Simulation summary

formula	space group	case	theory	result
La3HfSb5	No. 193	neutral La vacancy, 36-atom supercell, elemental reference states	MACE-MPA-0 (machine-learned potential)	formation energy 3.8 eV
Sn3Ge2Si(100) surface	No. 119	H-terminated 8.6 Å slab	HSEsol	calculated smallest direct gap 1.475 eV